formula & space group & theory & formation energy per atom [eV atom⁻¹] \\
\hline
Ca3Ni4Ga2 & C2/m & r2SCAN meta-GGA & -0.36 \\
orthorhombic SnZn5Ti2 & Pbam & r2SCAN meta-GGA & -0.25 \\